DFT results

compound & symmetry & case & functional & remark & result \\
\hline
a-InGaZnO (In:Ga:Zn = 2:1:3) & - & O atom (bonded to 1 Ga and 3 Zn; 3.09 Å from the defect) at an O vacancy (charge 0; the missing O was bonded to 2 In, 1 Ga and 1 Zn; nearest metals Ga at 1.7 Å, In at 2.1 Å, In at 2.4 Å, Zn at 2.7 Å and Zn at 2.9 Å) & LAK on r2SCAN geometries & such values missed their lab check; a learned potential made the glass; it may ionize in a larger cell & oxygen-17 quadrupolar coupling C_Q 1.65 MHz \\
gaseous Ir(C5Me5)(CO) & - & name: carbonyl(pentamethylcyclopentadienyl)iridium & ωB97M-V//ωB97X-D3(BJ) & not checked against measurements; a ground state's spin is unsure & vertical ionization energy 6.33 eV; IP_ad 6.12 eV; EA (vertical) 1.04 eV; AEA 1.29 eV \\
Ge & Fd-3m & in shear on (111) along [-1-12], other stresses relaxed & DFT-r2SCAN & - & strain perpendicular to the slip plane at a shear strain of 21% 1.9 % \\
the gas-phase dissociative electron attachment e⁻ + SnEtCl3 → SnCl3⁻ + C2H5 & - & - & B2GP-PLYP-D3(BJ)//ωB97X-D3(BJ) & not checked against measurements & thermodynamic energy threshold E_thr at 0 K -1.37 eV \\
ClF3 on clean CoSi2(111) with a Si-Co-Si trilayer termination & - & coverage 0.91 per nm², reacted: split into Cl (on Si) and 3 × F (on Si), 3 Cl-F bonds opened & r2SCAN+rVV10 & not checked against measurements; distant slab atoms move, so it may depend on the cell's size & E_ads for reactive adsorption from the gas phase (negative if exothermic) -13.34 eV \\
vacuum-separated Hf0.5Zr0.5O2 (111) slab containing 3 cation planes and constructed from the non-centrosymmetric orthorhombic structure (space group Pca2_1) & - & polarization along the c axis, alternating Hf/Zr layers, per 45 Å² surface cell: 4 adsorbed H2O per side, 1 H⁺ moved from the positive to the negative side & HSE06 on r2SCAN+rVV10 geometries & not checked against measurements; some molecules are loosely bound and turn easily; sensitive to the arrangement of H & vacuum level of the positively polarized surface relative to the negatively polarized surface 0.91 eV; ionization energy shift with respect to the bare film (referenced to the bulk band edge, average of both faces) -1.55 eV \\
reaction AlH2(hfac)* → AlH(hfac)* + H* on Rh(111) & - & hfac: hexafluoroacetylacetonate & rev-vdW-DF2 & this method missed its lab check; the barrier may be too low, as DFT didn't follow the whole path & forward activation barrier from the adsorbed reactant 0.03 eV; ETS − E(gas-phase reactant) -3.05 eV \\
a-InGaZnO (In:Ga:Zn = 3:1:2) & - & O atom (bonded to 2 In, 1 Ga and 1 Zn; to 2 In and 1 Ga without the defect; 3.93 Å from the defect) at interstitial H (charge +1; as a hydroxyl; nearest metals Zn at 2.3 Å, Zn at 2.5 Å, Zn at 2.5 Å, In at 2.6 Å and In at 2.7 Å) & DFT-r2SCAN & such values missed their lab check; a learned potential made the glass & oxygen-17 quadrupolar coupling C_Q 3.43 MHz; η (EFG) 0.56 \\